Computed values

At the DD-PBE0 on HSE06 geometries level, a Ca–Al defect pair (Ca(Ga)–Al(Ga)) in gallium(III) nitride (charge 0, spin 1/2, about C1 symmetry, nucleus: Ga with 4 N at 1.92 to 1.98 Å, 1.98 Å from the atom with the most spin) (remark: the isotropic part lacks core polarization) shows a Fermi contact term for ⁶⁹Ga of -81.0 MHz and an axial hyperfine coupling constant b of ⁶⁹Ga (with A∥ = a + 2b) of -1.94 MHz.